DFT results

the gas-phase reaction SiH2Me2 → SiMe2 + H2 was studied in CCSD(T)//PBE0-D3(BJ), where its ΔH_298K for the reaction equals 231.6 kJ/mol.